| crystal | symmetry | method | remark | alloy formation enthalpy from the P42/mnm parent compounds GaP and BP [meV/atom] |
|---|---|---|---|---|
| GaB₃P₄ | #38 | PBEsol+D3 | doubtful: it includes the strain energy of another functional's geometry | 198.9 |